Calculated properties

## In2O3 with an amorphous structure, O atom (bonded to 3 In; 3.70 Å from the defect) at interstitial H (charge +1; as a hydroxyl; nearest metals In at 2.6 Å, In at 2.6 Å, In at 2.6 Å, In at 2.7 Å and In at 2.8 Å)
HSE06 on r²SCAN geometries results
remark: such values missed their lab check; a learned potential made the glass
NQCC C_Q for ¹⁷O: 4.98 MHz

## monoclinic indium gallium zinc oxide [No. 10], complex formed by antisite Ga on the Zn sublattice and interstitial O (Ga_{Zn}–O_{i}), cation-ordered structure, total magnetic moment 1 μB for q = 0 and 0 μB for q = -1
r²SCAN results
remark: one charge is never the lowest (negative U)
generalized coordinate change ΔQ, charge states 0/-1: 4.31 amu^½ Å
ΔR_max between charge states 0 and -1: 0.39 Å

## molybdenum [No. 229], ordered alloy with Te on 1 of 16 Mo sites, charge-neutral Mo15Te cell with Pm-3m symmetry, uniaxial tensile loading along [100], all other stress components relaxed to zero
r²SCAN results
ε_trans along [010] at ε_axial = +13.4%: -4.0 %
ε_trans along [010] at ε_axial = +15%: -4.6 %
ε_trans along [010] at ε_axial = +17.5%: -5.7 %

## amorphous In-Ga-Zn oxide (In:Ga:Zn = 2:1:3), O atom (neighbours Ga at 1.82 Å (which has 4 O), Zn at 1.95 Å (5 O), Zn at 2.06 Å (4 O), In at 2.14 Å (6 O)), defect-free, quenched sample 5
HSE06 ΔSCF on r²SCAN geometries results
remark: not checked against measurements; a learned potential made the glass
EB(O 1s) − ⟨EB(O 1s, defect-free film)⟩: 0.28 eV

## amorphous In-Ga oxide (In:Ga = 1:2), O atom (bonded to 3 Ga at 1.85 to 1.96 Å) (the lower in coupling of 2 such), defect-free, quenched sample 4
r²SCAN results
remark: such values missed their lab check; a learned potential made the glass
NQCC C_Q for ¹⁷O: 5.34 MHz
asymmetry ηQ of the quadrupole coupling tensor: 0.15

## reaction Ru(PhEt)(chd)* → Ru(chd)* + PhEt* on Ru(10-15) precovered with 5.9 O per nm², 1.69 nm² cell, PhEt: ethylbenzene, chd: 1,3-cyclohexadiene
harmonic transition-state theory on RPBE//rev-vdW-DF2 results
remark: a bond is so stretched that an adsorbate may be little more than its pieces; the layer rearranges into a higher form than its reference, and a lower one may exist; the search may have missed a lower arrangement of the layer; may be too fast, as any rise to the separated fragments isn't counted; the reactant is unbound in this method, so this means little
base-10 logarithm of the forward reaction rate constant in s⁻¹ at 200 °C: 13.0
base-10 logarithm of the forward reaction rate constant in s⁻¹ at 300 °C: 13.1
base-10 logarithm of the forward reaction rate constant in s⁻¹ at 400 °C: 13.1

## the reaction RhF6* → RhF5* + F* on Rh(111) precovered with 9.9 O per nm², 1.01 nm² cell
RPBE//rev-vdW-DF2 results
remark: the barrier may be too high, as the path starts above the reactants' lowest state; the layer rearranges into a higher form than its reference, and a lower one may exist; the search may have missed a lower arrangement of the layer; no saddle was found on the path; it binds differently on the clean surface
shift in the gas-referenced energy maximum of the proposed path relative to the clean surface: 2.74 eV

## zinc monoselenide, Ca dopant on a Zn site (Ca_{Zn}), atoms exchanged with reservoirs of the pure elements
rev-vdW-DF2 with HSE06 band edges results
remark: not checked against measurements
formation energy with the Fermi level at midgap: -1.45 eV
thermodynamically stable charge state at EF = E_VBM + Eg/2: 0.00 e

## amorphous In-Ga oxide (In:Ga = 1:5), Ga atom (bonded to 4 O; 3.00 Å from the defect) at interstitial H (charge +1; as a hydroxyl; nearest metals Ga at 2.3 Å, Ga at 2.5 Å, In at 2.5 Å, Ga at 2.6 Å and Ga at 3.0 Å)
HSE06 on r²SCAN geometries results
remark: such values missed their lab check; a learned potential made the glass
gallium-71 quadrupolar coupling C_Q: 17.9 MHz

## SrF2 (111), reaction Sr* + 2 F* + CO(g) → Sr vacancy + SrF2(CO)(g) at a top Sr atom (originally bonded to 7 F), cell area 1.29 nm²
HSE06-D3(BJ)//r²SCAN+rVV10 results
remark: not checked against measurements
energy change of the overall reaction per etched atom: 6.36 eV

## bare ZrN(100), ordered monolayer of the thiol C6H6S (R-SH → RS* + ½ H2, R = phenyl), 4.77 molecules per nm², 2 per cell
r²SCAN+rVV10 on rev-vdW-DF2 geometries results
remark: this kind of calculation missed its lab check; such changes were mostly too negative
WF shift vs. uncoated substrate: 1.04 eV

## hydroxylated α-Al2O3(0001), with 15.3 bridging OH per nm², reaction O-TiCl3* + H2O → O-TiCl2(OH)* + HCl (co-reactant's ligand exchange; following O-H* + TiCl4 → O-TiCl3* + HCl; the grafted Ti is bonded to one O and two OH of the surface), 1.37 nm² cell
transition-state theory on r²SCAN+rVV10 results
remark: this method missed its lab check on barriers; the products lie above the transition state
log10 of the pseudo-first-order rate constant (s⁻¹) for reaction of a free site with the gas at 1 Torr and 100 °C: 0.4
log10 of the pseudo-first-order rate constant (s⁻¹) for reaction of a free site with the gas at 1 Torr and 200 °C: 0.7
log10 of the pseudo-first-order rate constant (s⁻¹) for reaction of a free site with the gas at 1 Torr and 300 °C: 0.9
log10 of the pseudo-first-order rate constant (s⁻¹) for reaction of a free site with the gas at 1 Torr and 400 °C: 1.0
log10 of the rate constant (s⁻¹) for reaction from the adsorbed state at 100 °C: 0.7
log10 of the rate constant (s⁻¹) for reaction from the adsorbed state at 200 °C: 3.1

## trigonal niobium subnitride [No. 162], vacancy-assisted Hf migration, at a Nb lattice site with a paired Nb vacancy, rich limits bounded by the pure elements or by spontaneously forming vacancies, no competing compounds included
RPBE on r²SCAN geometries results
remark: the same calculation in r2SCAN missed its lab check; diffusion in real samples may be far faster
Q with thermal equilibrium vacancies (Nb-rich limit): 5.64 eV
Q with thermal equilibrium vacancies (N-rich limit): 4.43 eV

## hexagonal molybdenum monophosphide [No. 187], dissolved Fe, Δμi ≤ 0 and vacancy E_f ≥ 0 as the only bounds on the rich limits, no limits from other compounds
optB86b-vdW on r²SCAN geometries results
remark: not checked against measurements
equilibrium interstitial diffusion activation energy Q in the Mo-rich limit, measured from its lowest-energy site: 3.45 eV
equilibrium interstitial diffusion activation energy Q in the P-rich limit, measured from its lowest-energy site: 4.82 eV

## Zn diffusion along the coincidence interface of Ir(111) with Ti-terminated TiN(111), matched at 16:13 surface cells, rotated by 13.9°, TiN strained by 0.8% and 0.8%
PBEsol results
remark: the same calculation in r2SCAN missed its lab check; an idealized interface; metastable, as the host can rebuild around the defect
Q = E_f + Em along [-101] (E_f = 0 if no defect must form): 4.12 eV
Q = E_f + Em along [1-21] (E_f = 0 if no defect must form): 4.12 eV
activation energy in the easiest direction minus the bulk value: -0.32 eV
activation energy in the easiest direction minus the bulk value, plus the segregation energy: -0.50 eV

## hydrogen interstitial (H_i) in a-In-Sn-Zn-O with In:Sn:Zn = 3:1:2, model 6 (145 atoms/cell), Fermi level at EC, reservoir ½H2
DD-PBE0 results
remark: a learned potential made the glass; the activation energy is too high, to judge by measurements on In-Ga-Zn oxides
combined formation (lowest) and long-range migration energy, E_f + Eb, in the +1 charge state: 0.29 eV

## normal Si-O bond close to the Si(001)/HfO2 interface, 0.4 Å into the Si from interface 1, the upper (001) face of Si against HfO2, total charge 0, reaction: among the atoms of Si-O + HF, a step that breaks Si-O, Hf-O, O-Hf, O-H, Hf-F, Hf-O, O-Hf, Hf-O and Hf-F and forms Si-F, O-H, O-Hf, O-Hf, Hf-O, Hf-O and O-Hf
r²SCAN results
remark: one path at one site in one model; may include a change elsewhere in the stack; not checked against measurements
EIS relative to neutral site + HF(g): -0.88 eV
energy of the reaction-path end point relative to the neutral site and HF at infinite separation: 1.40 eV

## clean Ta(110) surface, C atom (in C4H12NSi; bonded to 3 H and Si, and to Ta of the surface) of reacted SiMe2(NMe2)2 (split into C4H12NSi (on Ta), C2H5N (on Ta) and H (on Ta)), at a coverage of 0.81/nm²
r²SCAN on r²SCAN+rVV10 geometries results
remark: other products may be lower
Bader charge on C in the ground state: -0.71 e
atoms-in-molecules (AIM) charge on C with the core vacancy present and its charge counted: -1.41 e
gain in QTAIM electron population of the adsorbate due to the core hole (exaggerates the charge transfer): 0.63

## pristine (-111) facet of m-HfO2, N atom (in C6H18N3Sn; bonded to 2 C and Sn) of the adsorbed product of the step Sn(NMe2)4 → Sn(NMe2)3* + NMe2*, at a coverage of 0.76/nm²
PBEsol ΔSCF on r²SCAN+rVV10 geometries results
remark: not checked against measurements; the product may have lower forms
nitrogen 1s binding energy minus that of nitrogen bonded to 2 carbon atoms and one tin atom in gaseous Sn(NMe2)4: 0.02 eV

## layered hexagonal ZnO, held flat, with Al substituted on 8.33% of cation sites and 4.17% of cation sites left vacant for charge compensation, fully relaxed Zn42Al4O48 supercell, one special quasi-random structure
PBEsol results
a: 3.399 Å
lattice constant c: 4.434 Å

## α-quartz silicon(IV) oxide [No. 154], complex formed by a Mg dopant on a Si site and a Mg dopant on a Si site (Mg_{Si}–Mg_{Si}), charge -1, spin 1/2, about C1 symmetry, nucleus: Si with 4 O at 1.60 to 1.70 Å, 2.63 Å from the atom with the most spin
DD-PBE0 on HSE06 geometries results
site spin magnetisation (Voronoi-cell integration): 0.002 electrons

## hafnium zirconate [No. 7], complex formed by a C dopant on an O site and a La dopant on a Hf site (C_{O}–La_{Hf}), atomically ordered alloy, global-minimum geometry for each charge state q
HSE06 results
remark: the pair may not be bound; its two charges lie on unlike sites or axes; not checked against measurements
(-1/-3) charge transition level above the VBM at -1.5% hydrostatic volume change: 3.842 eV
(-1/-3) charge transition level above the VBM at +1.5% hydrostatic volume change: 3.678 eV
(-1/-3) charge transition level above the VBM at -2% biaxial strain in the (001) plane: 3.978 eV
(-1/-3) charge transition level above the VBM at +2% biaxial strain in the (001) plane: 3.552 eV
thermodynamic transition level ε(-1/-3) relative to the valence band maximum, uniaxial stress along [100] giving -1% strain: 3.740 eV
thermodynamic transition level ε(-1/-3) relative to the valence band maximum, uniaxial stress along [100] giving +1% strain: 3.773 eV

## surface reaction between adsorbed Co(acac)2 and O yielding Co(acac)* and CH3C(O)2CHC(CH3)O* at Co(0001), acac: acetylacetonate
r²SCAN+rVV10//rev-vdW-DF2 results
remark: this method puts whole depositions too far uphill; its magnetic state may differ from rev-vdW-DF2's
reaction energy with each species adsorbed separately: 0.31 eV

## gas-phase reaction between SiH(CH3)3 and atomic F yielding SiH(CH2)(CH3)2 and HF by abstraction
PW6B95-D3(BJ)//ωB97X-D3(BJ) results
heat of reaction ΔH at 298 K: -136.9 kJ mol⁻¹